Computed values

SnAg2Te3 (No. 43), (010)-oriented surface, 20.3 Å film / DFT-PBEsol / valence band maximum below the vacuum level: 4.85 eV
NiPt2Ru3 (No. 8), (010)-oriented surface, 4.1 Å film / DFT-r2SCAN (remark: doubtful) / surface energy γ: 2.54 J m-2
Pb5S2SeTe2 (No. 44), (010)-oriented surface, 6.2 Å film / DFT-HSE06 / valence band maximum below the vacuum level: 4.70 eV
Ni3Au5 (Cmmm) / DFT-r2SCAN / cell length a: 7.385 angstrom / unit-cell parameter b: 8.154 angstrom / cell length c: 3.984 angstrom